Mg2Hg2S3Se in R3m; mBJ; onset of strong absorption (10 per μm): 2.935 eV; reflectance at 589 nm: 16.54 %; refractive index at 589 nm: 2.342; extinction coefficient at 589 nm: 0.236; refractive index at 193 nm: 2.543; extinction coefficient at 193 nm: 0.735
Ta2WAl in P4/mmm; PET-MAD-S 1.6 (machine-learned potential); elastic constant C44: 88.37 GPa; Poisson's ratio (Hill average): 0.309; longitudinal speed of sound in a polycrystal: 4.431 km/s; transverse speed of sound in a polycrystal: 2.331 km/s; elastic Debye temperature: 303.8 K
Ir5Al7 in P3m1; PBEsol; theoretical band gap: 0.00 eV
BeZn3Te3S in R3m; PBEsol; mean electron effective mass: 0.24 electron masses